First-principles data

compound & symmetry & functional & volume [Å³/atom] \\
\hline
CaAg$_4$Bi & F-43m & HSE & 21.9 \\
TiGeO$_4$ & I-4m2 & MACE-MPA-0 (machine-learned potential) & 11.4 \\
Cu4Zn2SiGeS8 & C2 & PET-OMAD-S (machine-learned potential) & 17.9 \\
AgCuGa$_2$Se$_4$ & I-4 & MS-PBEl & 23.7 \\
YAu$_2$ & I4/mmm & PET-MAD-S 1.6 (machine-learned potential) & 21.0 \\
BaSeAs$_2$O$_8$ & C2/m & GGA-PBEsol & 15.0 \\
NiAg2Cu4 & Cm & MACE-MPA-0 (machine-learned potential) & 13.6 \\
BaCd$_2$N$_2$ & P-3m1 & N12 & 17.7 \\